Simulation summary

ordered In0.875Al0.125Sb [Amm2], neutral missing antimony atom (site 4 of 4), 32-atom supercell, elemental reference states; HSE06 (remark: doubtful: it includes the strain energy of another functional's geometry); formation energy 3.15 eV
CdGa4Bi4S [Cm], neutral missing bismuth atom (site 4 of 4), 30-atom supercell, elemental reference states; LDA (remark: doubtful: it includes the strain energy of another functional's geometry); formation energy 2.31 eV
Y2HfN3 [P-3m1], neutral C interstitial, 24-atom cell, from the pure elements; MS-B86bl (remark: doubtful: it includes the strain energy of another functional's geometry); formation energy 4.10 eV
HfRh6Al5 [C2/m], neutral missing aluminum atom (site 2 of 3), 36-atom supercell, elemental reference states; r²SCAN; formation energy 2.28 eV
Ba2Mg3Al [R-3m], neutral native magnesium interstitial, 24-atom supercell, elemental reference states; MS1 (remark: doubtful: it includes the strain energy of another functional's geometry); formation energy 0.57 eV
Au4In3Sb3 [P3m1], neutral missing gold atom (site 4 of 4), 30-atom supercell, elemental reference states; r²SCAN+SOC (remark: doubtful: it includes the strain energy of another functional's geometry); formation energy 0.45 eV
Ta3W4Mo2 [P-3m1], neutral tantalum on the tungsten site (next to 3 Mo, 4 Ta and 1 W), 36-atom supercell, elemental reference states; PET-OMAD-S (machine-learned potential); formation energy 0.00 eV
Rh2Ga5 [P-1], neutral missing gallium atom (12-fold site), Rh-rich limit, 28-atom supercell; HSE06 (remark: doubtful: it includes the strain energy of another functional's geometry); formation energy 0.40 eV
TiSn2Pt2Se10 [P3m1], neutral Li interstitial, 45-atom cell, from the pure elements; r²SCAN+rVV10; formation energy -1.61 eV
LaZnGa3 [I4mm], neutral gallium on the zinc site, 25-atom supercell, elemental reference states; PET-MAD-S 1.6 (machine-learned potential); formation energy 0.01 eV
Na2S2O7 [P-1], neutral missing oxygen atom (site 2 of 7), 44-atom supercell, elemental reference states; BLYP (remark: doubtful: it includes the strain energy of another functional's geometry); formation energy 2.00 eV
KHg2AlS4 [I222], neutral mercury on the aluminum site, 32-atom supercell, elemental reference states; PBEsol+D3(BJ) (remark: doubtful: it includes the strain energy of another functional's geometry); formation energy 3.54 eV